{"formula": "RuAl", "sg": "Pm-3m", "case": "free-standing 0.78 nm thick (111) film, 9 atomic layers, both faces Al-terminated, with 6.5 Cl atoms/nm² adsorbed in an ordered layer on the top face, 300 K, current along [10-1]", "xc": "PBEsol on rescaled r2SCAN geometries", "remark": "not checked against measurements", "ballistic conductance per width (Fermi level shifted by -0.2 eV) [G₀/nm]": 7.07, "ballistic conductance per width (Fermi level shifted by -0.1 eV) [G₀/nm]": 6.60, "ballistic conductance per width (Fermi level shifted by +0.1 eV) [G₀/nm]": 7.01, "ballistic conductance per width (Fermi level shifted by +0.2 eV) [G₀/nm]": 6.99}
{"formula": "ferroelectric orthorhombic (Pca2_1) Hf0.5Zr0.5O2 with 1.56% uncompensated oxygen vacancies (per O site)", "case": "(001) film at -2% biaxial strain, one quasi-random Hf16Zr16O63 cell, uniform polarization reversal through the tetragonal structure", "xc": "LDA", "remark": "the same calculation in r2SCAN+rVV10 missed its lab check; real films switch at far lower fields", "intrinsic coercive field from the path's steepest slope (forward) [MV/cm]": 14.3, "intrinsic coercive field from the path's steepest slope (backward) [MV/cm]": 14.2}
{"formula": "diffusion of the Al self-interstitial along the Σ5 (310)[001] symmetric tilt grain boundary in θ-CuAl2", "xc": "PBEsol", "remark": "not checked against measurements; may depend on the cell's width", "migration barrier (along [001]) [eV]": 1.04, "migration barrier (along [1-30]) [eV]": 1.39}
{"formula": "H diffusion along the Σ3 (111)[1-10] symmetric tilt grain boundary in bcc Mo", "xc": "r²SCAN", "remark": "this method missed its lab check", "segregation energy from its most stable site in bulk Mo (negative if bound) [eV]": -0.93}
{"formula": "amorphous HfO2 surface bearing 6.7 OH groups per nm²", "case": "reaction O-H* + MoOF4 → O-MoOF3* + HF, 1.19 nm² cell, gas at 10 Pa", "xc": "transition-state theory on r2SCAN+rVV10", "remark": "this method missed its lab check on sticking probabilities; includes a rearrangement of the surface; one patch of a glass that a learned potential made; the adsorbed molecule has a nearly broken bond; the products lie above the transition state; the saddle covers only part of the step", "Arrhenius activation energy of the reaction from the adsorbed state (250 °C) [eV]": 0.77, "log10 of the prefactor of the reaction from the adsorbed state in s⁻¹ (250 °C)": 12.9, "log10 of the rate constant of the reaction from the adsorbed state in s⁻¹ (250 °C)": 5.4}
{"formula": "SiO2 (amorphous, low density)", "case": "one HCl molecule, at one cell's bottleneck, in a ring of 8 Si and 8 O atoms, centred 2.79 Å from the nearest atom of the undisturbed glass, closest contact H to O 1.77 Å", "xc": "transition-state theory on r2SCAN+rVV10", "remark": "not checked against measurements; the glass is a bond-switching model; the top is approximate, as no saddle converged; uncertain by an order of magnitude or more; a real film may be far more permeable", "log10 of the permeability in mol/(m s Pa) (that cell's, dilute gas, 200 °C)": -14.7, "log10 of the permeability in mol/(m s Pa) (that cell's, dilute gas, 400 °C)": -14.8, "log10 of the permeability in mol/(m s Pa) (that cell's, dilute gas, 900 °C)": -14.7}
{"formula": "diffusion of the Si self-interstitial along the (111) twin boundary in MnP-type NiSi", "xc": "r²SCAN", "remark": "not checked against measurements; the defect's lowest form includes an antisite, and might come apart", "migration barrier in the easiest direction minus the bulk's [eV]": 0.46, "migration barrier in the easiest direction minus the bulk's, plus the segregation energy [eV]": -1.55}
{"formula": "reaction Al(C2H5)3Cl* + NiCl* → Al(C2H5)2Cl* + Ni(C2H5)Cl* on the Al/Ni-terminated NiAl(110) surface", "xc": "harmonic transition-state theory on RPBE//rev-vdW-DF2", "remark": "only an estimate, as no saddle converged", "log10 of the forward rate constant in s⁻¹ (200 °C, per site at unit coverages)": 13.0, "log10 of the forward rate constant in s⁻¹ (300 °C, per site at unit coverages)": 13.1, "log10 of the forward rate constant in s⁻¹ (400 °C, per site at unit coverages)": 13.1, "log10 of the backward rate constant in s⁻¹ (300 °C, per site at unit coverages)": 4.8}
{"formula": "gas-phase dissociative ionization e⁻ + Fe(CO)3(SMe2) → Fe(CO)3⁺ + Me2S + 2 e⁻", "xc": "PBE0-D3(BJ)//ωB97X-D3(BJ)", "remark": "not checked against measurements; a ground state's spin is unsure", "thermochemical threshold energy at 0 K [eV]": 8.33}
{"formula": "diamond (C)", "case": "boron-vacancy complex (BC–VC), charge -1, spin 1, about C3v symmetry, nucleus: C with 4 C at 1.51 to 1.56 Å, 1.51 Å from the atom with the most spin, mean of 3 alike", "xc": "r2SCAN on HSE06 geometries", "remark": "in a test radical the isotropic part was over 25% off the all-electron value", "isotropic ¹³C hyperfine coupling a [MHz]": -9.51, "axial ¹³C hyperfine coupling b (A∥ = a + 2b) [MHz]": 0.69}
{"formula": "low-density non-crystalline InGaZnO4 (mass density 5.53 g/cm³)", "case": "Ga atom (bonded to 4 O; 2.60 Å from the defect) at interstitial H (charge -1; as a hydroxyl; nearest metals In at 2.5 Å, Ga at 2.5 Å, Ga at 2.6 Å, Zn at 2.6 Å and In at 3.1 Å)", "xc": "HSE06 on r2SCAN geometries", "remark": "such values missed their lab check; a learned potential made the glass; metals trap two of the electrons, and in HSE06 such forms are almost never as stable as charge +1; includes a lasting rearrangement of the glass", "quadrupole coupling C_Q of ⁷¹Ga [MHz]": -16.6}
{"formula": "initially bare anatase TiO2(101), after replacing 7.8 O per nm² by 2 Cl each", "case": "reaction O(surface) + Cl2(g) → 2 Cl(surface) + 1/2 O2(g), 1.16 nm² cell", "xc": "rev-vdW-DF2//r2SCAN+rVV10", "remark": "not checked against measurements; a rebuilt layer, which a real surface needn't reach", "mean reaction energy (from zero up to this coverage) [eV]": 0.23}
{"formula": "amorphous Al2O3", "case": "reaction Al-O + NH3 → Al-NH2 + H-O of one molecule with one Al-O bond, at one 1.83 Å bond picked for a low transition state, with the attacked Al bonded to 5 O, and the leaving O to 3 Al at angles of 118° and 148° to the bond", "xc": "r2SCAN+rVV10", "remark": "this method missed its lab check on reaction energies; a learned potential made the glass; other bonds change too; the search is unsure in glasses with a metal; includes a lasting rearrangement of the glass", "reaction energy (from the free gas and the empty glass, negative if favourable) [eV]": 0.07}
{"formula": "tetragonal P42/nmc HfO2 with La substituting 6.25% of the cation sites and charge-compensating vacancies on 1.56% of the O sites", "case": "clamped to the polar phase's (001) plane at -3% biaxial strain, in its own lowest orientation, one quasi-random Hf30La2O63 cell", "xc": "HSE06 on r2SCAN+rVV10 geometries", "remark": "not checked against measurements; the tetragonal cell is distorted, and is tetragonal only on average", "calculated band gap (counting any defect levels) [eV]": 5.8}
{"formula": "gas-phase reaction VO(OiPr)3 → VO(OiPr)2 + OiPr", "xc": "a collision-limit estimate on CCSD(T)//PBE0-D3(BJ)", "remark": "not checked against measurements", "log10 of an upper bound on the high-pressure rate constant in s⁻¹ (200 °C)": -20.1, "log10 of an upper bound on the high-pressure rate constant in s⁻¹ (300 °C)": -12.7, "log10 of an upper bound on the high-pressure rate constant in s⁻¹ (400 °C)": -7.5}
{"formula": "wurtzite BeO", "case": "ruthenium incorporated on the beryllium sublattice (RuBe)", "xc": "HSE06", "distance from the Ru atom to its nearest neighbour, O (charge -3) [Å]": 2.00, "displacement of the Ru atom from the lattice site (charge -3) [Å]": 0.28, "distance from the Ru atom to its nearest neighbour, O (charge -4) [Å]": 1.96, "displacement of the Ru atom from the lattice site (charge -4) [Å]": 0.54}